PBE0-D3(BJ)//ωB97X-D3(BJ) run on splitting of a free BiH2 molecule into neutral BiH and H fragments (remark: not checked against measurements) finished: bond dissociation energy at 0 K = 2.10 eV
ωB97M-V//ωB97X-D3(BJ) run on the gas-phase dissociation GeCl3(NMe2) → GeCl3 + NMe2 (remark: not checked against measurements) finished: bond dissociation energy at 0 K = 3.05 eV
r2SCAN-D4//ωB97X-D3(BJ) run on the gas-phase dissociation ZrCl(NMe2) → ZrCl + NMe2 (remark: not checked against measurements; a ground state's spin is unsure) finished: bond dissociation energy at 0 K = 3.83 eV
PBE0-D3(BJ)//ωB97X-D3(BJ) run on splitting of GaBr(g) into atomic gallium and atomic bromine (remark: not checked against measurements) finished: bond dissociation energy at 0 K = 4.17 eV
ωB97M-V//ωB97X-D3(BJ) run on gas-phase dissociation Te(iPr)F → Te(iPr) + F (remark: not checked against measurements; a structure keeps a stray imaginary mode) finished: bond dissociation energy at 0 K = 3.57 eV
PBE0-D3(BJ)//ωB97X-D3(BJ) run on gas-phase dissociation MoEtCl4 → MoEtCl3 + Cl (remark: not checked against measurements) finished: bond dissociation energy at 0 K = 2.16 eV
r2SCAN-D4//ωB97X-D3(BJ) run on splitting of a free AsH2I molecule into neutral AsHI and H fragments (remark: not checked against measurements) finished: bond dissociation energy at 0 K = 2.83 eV
ωB97M-V//ωB97X-D3(BJ) run on splitting of a free AsF2Br molecule into neutral AsF2 and Br fragments (remark: not checked against measurements) finished: bond dissociation energy at 0 K = 2.77 eV
r2SCAN-D4//ωB97X-D3(BJ) run on gas-phase dissociation SiCl3(NMe2) → SiCl2(NMe2) + Cl (remark: not checked against measurements) finished: bond dissociation energy at 0 K = 4.58 eV
r2SCAN-D4//ωB97X-D3(BJ) run on MoCl2(CO)3 → MoCl2(CO)2 + CO (gas phase) (remark: not checked against measurements; a ground state's spin is unsure) finished: bond dissociation energy at 0 K = 1.06 eV
r2SCAN-D4//ωB97X-D3(BJ) run on gas-phase dissociation Ta(NtBu)(NH2)3 → Ta(NH2)3 + NtBu (remark: not checked against measurements) finished: bond dissociation energy at 0 K = 6.14 eV
ωB97M-V//ωB97X-D3(BJ) run on gas-phase dissociation IrCp(OH2) → IrCp + H2O (remark: not checked against measurements; a ground state's spin is unsure) finished: bond dissociation energy at 0 K = 0.90 eV